Compound & Symmetry & Case & Theory & Energy relative to the unstrained cell [meV/atom] & Mean in-plane stress, positive in tension [GPa] \\
\hline
MgZn$_3$O$_4$ & P3m1, no. 156 & +1.6% biaxial strain in the (0001) plane, other dimensions held & rigid-ion Morse (force field) & 5.944 & 4.894 \\